Q: What does transition-state theory on rev-vdW-DF2//r²SCAN+rVV10 (no better than guessing on published processes) give for the initial uptake of RuO4 after the inhibitor benzotriazole (100 Pa; a layer with a one-molecule gap in each cell wherever it stays) on bare TiN(100) versus amorphous Si3N4 with 4.3 NH2 and 4.3 NH per nm² (precursor at 10 Pa) (remark: this method missed its lab check on sticking probabilities; first steps on ideal surfaces, not a film's selectivity; one patch of a glass that a learned potential made; the slab has a lower form; this approach missed its lab check on selectivity; uptake on Si3N4 may be too low; uptake on TiN(100) is rough)?
A: The log₁₀ of the uptake-rate ratio of TiN(100) to Si3N4 at 150 °C is -0.1, the log₁₀ of the uptake-rate ratio of TiN(100) to Si3N4 at 250 °C is -0.1 and the log₁₀ of the uptake-rate ratio of TiN(100) to Si3N4 at 350 °C is -0.3.